First-principles data

[r2SCAN] BaSr₂Ag₉ (R-3m): ΔH_f = -0.2 eV/atom
[r2SCAN] NdClF2 (Cmcm): ΔH_f = -3.9 eV/atom
[r2SCAN+rVV10] π-tin monosulfide: ΔH_f = -0.5 eV/atom; vs expt.: SnS (Pnma): formation enthalpy = -100 kJ/mol, or -0.5182 eV/atom (298 K)
[r2SCAN] NiRu₃P₄ (Pm): ΔH_f = -0.6 eV/atom
[r2SCAN] Na₃Sr₃TcO₈ (R-3m): ΔH_f = -2.2 eV/atom
[r2SCAN] AgCu₃Se₃ (R-3): ΔH_f = -0.1 eV/atom
[r2SCAN+rVV10] C₂₀H₁₂AgN₃O₃ (P-1): ΔH_f = 0.0 eV/atom
[r2SCAN] Na₄OsO₅ (I4): ΔH_f = -1.6 eV/atom
[r2SCAN] HfZr₂AgN (P4/mmm): ΔH_f = -0.8 eV/atom
[r2SCAN+rVV10] K₃TlCl₄ (I4/mmm): ΔH_f = -2.0 eV/atom
[r2SCAN+rVV10] LiUSb₂S₆ (P2₁/c): ΔH_f = -0.9 eV/atom
[r2SCAN] Y₂CuGe (P2₁/m): ΔH_f = -0.7 eV/atom